Calculated properties

Formula & System & Method & Remark & 298 K reaction enthalpy [eV] \\
\hline
Mo5Si3 deposition via 5 Mo(CO)6(g) + 9 SiH2Cl2(g) → Mo5Si3(s) + 6 SiHCl3(g) + 30 CO(g) + 6 H2(g) & - & CCSD(T) with measured sublimation enthalpies and rev-vdW-DF2's formation energy of the solid & - & 8.73 \\
the reaction Cu(dmap)2(g) + 3 AlH(CH3)2(g) → CuAl(s) + 2 Al(CH3)3(g) + 2 Hdmap(g) + 1/2 H2(g) & Hdmap: 1-dimethylamino-2-propanol, dmap: 1-dimethylamino-2-propoxide & ωB97M-V with measured sublimation enthalpies and rev-vdW-DF2's formation energy of the solid & this method missed its lab check & -2.89 \\
reaction WO2Cl2(g) + 5/3 Si3H8(g) → WSi2(s) + SiCl2(g) + 2 SiO(g) + 20/3 H2(g) & - & CCSD(T) with measured sublimation enthalpies and rev-vdW-DF2's formation energy of the solid & - & 0.96 \\
reaction Ir(C2H4)2(acac)(g) + 7 NH3(g) → Ir(s) + 7 HCN(g) + 2 CO(g) + 29/2 H2(g) & acac: acetylacetonate & ωB97M-V with measured sublimation enthalpies & this method missed its lab check & 14.14 \\